Calculated properties

CuAlSe2 in P42/m / r2SCAN+rVV10 / mean Bader charge (Cu) 0.33 e / mean Bader charge (Al) 2.22 e / mean Bader charge (Se) -1.28 e
Cs3OF in P21/m / r2SCAN + SOC / valence spin splitting 0.00 meV / valence spin splitting coefficient α 0.00 eV Å / conduction spin splitting 0.00 meV / conduction spin splitting coefficient α 0.00 eV Å